DFT results

## Ga2SnTe in I-42d
HSE06 results
calculated Eg: 0.60 eV